compound  case  functional  remark  result
gaseous GaBr3(thf)  name: tribromo(tetrahydrofuran)gallium  binary-encounter-Bethe (BEB) theory on Hartree-Fock orbitals with an ωB97M-V threshold  not checked against measurements  peak electron-impact total ionization cross section (TICS) 24.6 Å²; electron energy E_max at peak ionization cross section 72 eV
gaseous WOBr2  name: dibromooxotungsten  binary-encounter-Bethe (BEB) theory on Hartree-Fock orbitals with an ωB97M-V threshold  not checked against measurements; Hartree-Fock's electronic state may differ from DFT's; a ground state's spin is unsure  peak electron-impact total ionization cross section (TICS) 12.7 Å²; electron energy E_max at peak ionization cross section 70 eV
gaseous Si(SiH3)Cl2  name: dichloro(silyl)silicon  binary-encounter-Bethe (BEB) theory on Hartree-Fock orbitals with an ωB97M-V threshold  not checked against measurements  peak electron-impact total ionization cross section (TICS) 13.5 Å²; electron energy E_max at peak ionization cross section 64 eV
gaseous Ru(CO)4(NMe3)  name: tetracarbonyl(trimethylamine)ruthenium  binary-encounter-Bethe (BEB) theory on Hartree-Fock orbitals with an ωB97M-V threshold  not checked against measurements; Hartree-Fock's electronic state may differ from DFT's  peak electron-impact total ionization cross section (TICS) 25.4 Å²; electron energy E_max at peak ionization cross section 86 eV
gaseous Ti(CF3)Cl3  name: trichloro(trifluoromethyl)titanium  binary-encounter-Bethe (BEB) theory on Hartree-Fock orbitals with an ωB97M-V threshold  not checked against measurements; Hartree-Fock's electronic state may differ from DFT's  peak electron-impact total ionization cross section (TICS) 15.2 Å²; electron energy E_max at peak ionization cross section 88 eV
gaseous Nb(NH2)2  name: diamidoniobium  binary-encounter-Bethe (BEB) theory on Hartree-Fock orbitals with an ωB97M-V threshold  not checked against measurements; Hartree-Fock's electronic state may differ from DFT's  peak electron-impact total ionization cross section (TICS) 11.0 Å²; electron energy E_max at peak ionization cross section 69 eV
gaseous CBr  name: bromomethylidyne radical  binary-encounter-Bethe (BEB) theory on Hartree-Fock orbitals with an ωB97M-V threshold  not checked against measurements  peak electron-impact total ionization cross section (TICS) 5.73 Å²; electron energy E_max at peak ionization cross section 66 eV
gaseous ReBr  name: rhenium monobromide  binary-encounter-Bethe (BEB) theory on Hartree-Fock orbitals with an ωB97M-V threshold  not checked against measurements; Hartree-Fock's electronic state may differ from DFT's; a ground state's spin is unsure  peak electron-impact total ionization cross section (TICS) 9.63 Å²; electron energy E_max at peak ionization cross section 60 eV
gaseous SrBr2  name: strontium dibromide  binary-encounter-Bethe (BEB) theory on Hartree-Fock orbitals with an ωB97M-V threshold  not checked against measurements  peak electron-impact total ionization cross section (TICS) 12.9 Å²; electron energy E_max at peak ionization cross section 52 eV
gaseous IrF5  name: iridium pentafluoride  binary-encounter-Bethe (BEB) theory on Hartree-Fock orbitals with an ωB97M-V threshold  not checked against measurements; its ionization threshold is unsure; Hartree-Fock's electronic state may differ from DFT's  peak electron-impact total ionization cross section (TICS) 8.30 Å²; electron energy E_max at peak ionization cross section 126 eV
gaseous SiF3O  name: trifluorosiloxy radical  binary-encounter-Bethe (BEB) theory on Hartree-Fock orbitals with an ωB97M-V threshold  -  peak electron-impact total ionization cross section (TICS) 5.80 Å²
gaseous AlH(NMe2)  name: (dimethylamido)hydridoaluminium  binary-encounter-Bethe (BEB) theory on Hartree-Fock orbitals with an ωB97M-V threshold  not checked against measurements  peak electron-impact total ionization cross section (TICS) 11.5 Å²; electron energy E_max at peak ionization cross section 67 eV